DFT results

HSE06//r2SCAN+rVV10 predicts that hydroxylated α-Al2O3(0001), with 15.3 bridging OH per nm², after adsorbing 2.9 HCl per nm² (1.37 nm² cell) has a HOMO level of the slab's upper half relative to vacuum of -8.46 eV and a conduction band minimum of the slab's upper half relative to vacuum of -1.90 eV. r2SCAN+rVV10 predicts that a β-Si₃N₄(10-10) slab with 4.5 HCl adsorbed per nm² of its initially bare face (periodic surface cell, 1.32 nm² in area) (remark: a rebuilt layer, which a real surface needn't reach) has a HOMO level of the slab's upper half relative to vacuum of -6.17 eV and a conduction band minimum of the slab's upper half relative to vacuum of -1.49 eV. r2SCAN+rVV10 gives the surface of amorphous HfO₂, initially clean, with HCl adsorbed at an areal density of 7.5 nm⁻² (periodic surface cell, 1.20 nm² in area) (remark: a rebuilt layer, which a real surface needn't reach; one patch of a glass that a learned potential made) a HOMO level of the slab's upper half relative to vacuum of -6.75 eV and a conduction band minimum of the slab's upper half relative to vacuum of -3.30 eV. HSE06//r2SCAN+rVV10 gives the 2×1-reconstructed Si₀.₅Ge₀.₅(100) surface, one Cl per dimer atom (periodic surface cell, 1.23 nm² in area) (remark: one random arrangement of the alloy) a HOMO level of the slab's upper half relative to vacuum of -6.58 eV and a conduction band minimum of the slab's upper half relative to vacuum of -4.89 eV. r2SCAN+rVV10 predicts that AlN(10-10), with one NH2 on each top Al and one H on each top N, after adsorbing 4.3 HF per nm² (periodic surface cell, 0.93 nm² in area) has a HOMO level of the slab's upper half relative to vacuum of -5.17 eV and a conduction band minimum of the slab's upper half relative to vacuum of -0.82 eV. r2SCAN+rVV10 gives the (110) surface of silicon with one H atop every top-layer Si atom (periodic surface cell, 1.25 nm² in area) a HOMO level of the slab's upper half relative to vacuum of -4.82 eV and a conduction band minimum of the slab's upper half relative to vacuum of -3.59 eV. HSE06//r2SCAN+rVV10 gives initially bare bixbyite-type In₂O₃(111) after O → 2 Br exchange at 0.6 O sites per nm² (periodic surface cell, 1.78 nm² in area) a HOMO level of the slab's upper half relative to vacuum of -7.47 eV and a conduction band minimum of the slab's upper half relative to vacuum of -5.01 eV.